{"formula": "HfZr3P4", "sg": "P-3m1", "case": "+1.12% shear strain between [11-20] and [1-100]", "xc": "GGA-PBEsol", "DOS near EF (about ±0.4 eV) [states/eV per atom]": 0.290, "ΔE vs. the undeformed cell [meV atom⁻¹]": 0.434, "shearing stress [GPa]": 0.695}
{"formula": "ZnAuNi2", "sg": "P4/mmm", "xc": "PET-OMat-S (machine-learned potential)", "enthalpy of formation [eV atom⁻¹]": -0.11}
{"formula": "Sn2As2Se5", "sg": "P-3m1", "case": "shear strain of +4.5% between the [1-100] and [0001] directions", "xc": "HSE06+D3", "computed bandgap energy [eV]": 0.34}
{"formula": "V2MoSi2", "sg": "P4/mbm", "xc": "GGA-PBEsol", "V/N [Å^3/atom]": 13.2}
{"formula": "VCoSr3O6", "sg": "R-3c", "xc": "PBE+U", "lattice constant a [Å]": 9.792, "lattice constant c [Å]": 10.94}
{"formula": "MgIrSrBa", "sg": "R3m", "case": "-1.2% biaxial strain parallel to (0001)", "xc": "OFR2", "DOS near EF (about ±0.2 eV) [states/eV per atom]": 0.775}
{"formula": "KCs2AsF6", "sg": "Fm-3m", "xc": "PET-MAD-S 1.6 (machine-learned potential)", "polycrystalline longitudinal sound velocity [km s⁻¹]": 3.787, "polycrystalline shear wave velocity [km s⁻¹]": 2.057, "θD from the mean sound velocity [K]": 253.2}
{"formula": "C10H8N2S2", "sg": "P2_1/c", "case": "under 2 GPa pressure", "xc": "PBEsol+D3", "computed minimum direct energy gap [eV]": 2.899}
{"formula": "MoPSb", "sg": "Cmc2_1", "xc": "r²SCAN", "lattice constant a [Å]": 3.274, "cell parameter along the b axis [Å]": 12.04, "lattice constant c [Å]": 5.464, "density [g cm⁻³]": 7.670, "nearest-neighbor distance averaged over all atoms [Å]": 2.506, "d_min(Sb–first shell) [Å]": 2.521}
{"formula": "CoBi2O6", "sg": "P-31m", "xc": "HSE", "maximum spin magnetic moment on a single atom [Bohr magnetons]": 2.740}
{"formula": "Ac2HfN2S2", "sg": "I4/mmm", "xc": "mBEEF", "median optical excitation energy [eV]": 6.439}
{"formula": "WTiZr2Si4", "sg": "Pm", "case": "+2.25% biaxial (001) strain at constant perpendicular cell length", "xc": "r²SCAN", "nearest-neighbor distance averaged over all atoms [Å]": 2.573, "d_min(W–first shell) [Å]": 2.617, "first-shell W bond distance (max.) [Å]": 2.867}